We ran HSE06 on FrRb2TaO4 [I-42m] (+2% (001) biaxial strain, out-of-plane dimension fixed) and found that its calculated E_g is 4.68 eV. We ran rVV10 on vulcanite cupric telluride [Pmmn] ((001) biaxial strain, ε = +3%) and found that its calculated E_g is 0.00 eV. We ran LDA on Cd2SeS [P-4m2] and found that its calculated E_g is 0.48 eV. When GaAlPSb [P2221] is calculated with PBEsol+D3(BJ)+SOC, the calculated E_g is 0.23 eV. We ran OFR2 on SnGeO2 [P4/nmm] (uniaxial strain ε = -1% along [100]) and found that its calculated E_g is 0.73 eV. When SiSe2 [Ibam] (on the lattice of SiS2) is calculated with LDA (remark: doubtful: it relaxed to a cell whose proportions differ from the given one's by over 8%), the calculated E_g is 1.04 eV. In experiments on unstrained SiSe2 (phase not stated), the band gap is 2.4 eV. When La2GaAl2Ge [P-6m2] ((0001) biaxial strain, ε = +1%) is calculated with HSE06, the calculated E_g is 0.00 eV. When Li2SnSTe2 [P3m1] is calculated with HSE06, the calculated E_g is 0.00 eV.